Within PET-MAD (a learned potential), the S-doped Rh Σ9(221) grain boundary (interstitial positions 1 and 2 both occupied) is found to have an E<sub>seg</sub> per defect of -1.41 eV and an excess volume per unit area of 0.974 Å.
the Σ11(113) rhodium grain boundary co-doped with interstitial boron (site 1) and interstitial hydrogen (site 2) was studied in PET-MAD (a learned potential, grain ang: 16, relaxed ang: 12), where its E<sub>seg</sub> per defect equals -0.404 eV, its γ<sub>GB</sub> equals -0.652 J m-2 and its excess volume per unit area equals 0.680 Å.
Within r2SCAN (VASP, relaxed, spin orbit: False), the indium impurity occupying silicon site 1 in plane 3, surrounded by 4 Si, at an amorphous Pt<sub>0.50</sub>Si<sub>0.50</sub> contact on silicon (sample 3) is found to have a bulk-to-site segregation energy of -0.231 eV, a change in electron Schottky barrier height of 0.145 eV and a volume expansion caused by the dopant of 6.62 Å³.
Within a tunnelling model on r2SCAN (VASP, relaxed), Sn for Si in plane 1 (site 1, with 3 Ti, 2 Ge and 1 Si as neighbours) at a contact of amorphous Ti0.62(Si,Ge)0.38 on Si0.5Ge0.5, sample 3 is found to have a common logarithm of the specific contact resistance ρ<sub>c</sub> in Ω·cm² of -9.02.